Computed values

* triclinic ZnTlAlSe$_2$STe (space group P1, triclinic): PBEsol volume 26 Å³ per atom
* tetragonal ScTiCu$_4$GaAl (space group P4/mmm, tetragonal): rMS-RPBEl theoretical band gap 0.0 eV